DFT results

We ran r2SCAN on YTaAl (P4/nmm) and found that its plasma frequency is 3.37 eV, its rms Fermi velocity is 4.49 ×10⁵ m/s, its resistivity times mean free path is 21.3 ×10⁻¹⁶ Ω m², its lowest plasma frequency is 1.38 eV, its highest plasma frequency is 4.01 eV and its resistivity times mean free path along best axis is 15.5 ×10⁻¹⁶ Ω m².
When GeTe (Pnma) is calculated with r2SCAN+rVV10 shifted to the HSE06 gap, the calculated onset above band gap is 0.65 eV, the onset of direct absorption at 10 per μm is 1.62 eV, the direct absorption at 589 nm is 31 per μm and the efficiency of an ideal solar cell 0.5 μm thick by direct absorption is 10.5 %.
We ran r2SCAN on MgPdPtCu (F-43m) and found that its nearest neighbours (Mg–Pd) is 2.64 Å, its nearest neighbours (Mg–Pt) is 2.64 Å and its nearest neighbours (Pd–Cu) is 2.64 Å.
When tetragonal BaPtZnSn2 (P4/nmm) is calculated with r2SCAN, the quadrupole coupling size (Zn) is 9.60 MHz and the highest NQR line (Zn) is 2.88 MHz.